PBEsol predicts that LiSnP [R-3m] has an enthalpy of formation of -0.37 eV/atom.
AM05 predicts that CsHgNaO2 [I4mm] has an enthalpy of formation of -0.98 eV/atom.
r2SCAN gives Ga7NAs6 [I-4m2] an enthalpy of formation of -0.35 eV/atom.
LDA predicts that CsTaO3 [Cmmm] (remark: doubtful: it includes the strain energy of another functional's geometry) has an enthalpy of formation of -2.83 eV/atom.
r2SCAN gives C3MgN6Zn2 [C2/m] an enthalpy of formation of -0.34 eV/atom.
WC gives AsBaLi [P-6m2] an enthalpy of formation of -0.96 eV/atom.
HSE06 predicts that ordered CaCd0.5Zn0.5O2 [I-42m] has an enthalpy of formation of -2.03 eV/atom.
r2SCAN gives Ba2Nb2Se2OF2 [I4/mmm] an enthalpy of formation of -2.44 eV/atom.
r2SCAN predicts that BNaPd3 [P6/mmm] has an enthalpy of formation of -0.34 eV/atom.
TM gives Pt7Pd [Fm-3m] an enthalpy of formation of -0.01 eV/atom.
MACE-MPA-0 (machine-learned potential) gives TiAgNiAl [F-43m] an enthalpy of formation of -0.27 eV/atom.
r2SCAN gives GaGeV4 [P4/mmm] an enthalpy of formation of -0.30 eV/atom.
HSE06 predicts that La2Pt2Zn [Immm] has an enthalpy of formation of -1.07 eV/atom.
r2SCAN+SOC gives Ca2Os2Ge2C [C2/m] an enthalpy of formation of -0.49 eV/atom.
PBEsol gives Mo3Nb5 [P4/mmm] an enthalpy of formation of -0.11 eV/atom.
PBEsol predicts that zinc metasilicate [P-1] has an enthalpy of formation of -2.17 eV/atom. As measured, ZnSiO3 (phase not stated) has a formation enthalpy of -1260 kJ/mol (298 K).
revTPSS gives O4Sr3Zn [Cmmm] (remark: doubtful: it includes the strain energy of another functional's geometry) an enthalpy of formation of -2.26 eV/atom.
MS2 predicts that Cu2InPd [P4/mmm] (remark: doubtful: it includes the strain energy of another functional's geometry) has an enthalpy of formation of -0.23 eV/atom.
r2SCAN+D3(BJ)-ATM predicts that ordered Mg0.2Zn0.8S [I-4] has an enthalpy of formation of -1.16 eV/atom.
WC predicts that IrMoPt8 [P4/m] (remark: doubtful: it includes the strain energy of another functional's geometry) has an enthalpy of formation of -0.14 eV/atom.
HSE06 gives Na3BiS4 [I-43m] an enthalpy of formation of -0.68 eV/atom.
SevenNet-l3i5 (machine-learned potential) predicts that Y6Zn3AlGa2 [Immm] has an enthalpy of formation of -0.48 eV/atom.
WC gives GaOSc3 [Pm-3m] an enthalpy of formation of -1.62 eV/atom.
AM05 predicts that scandium(III) telluride [R-3c] (remark: doubtful: it includes the strain energy of another functional's geometry) has an enthalpy of formation of -1.16 eV/atom.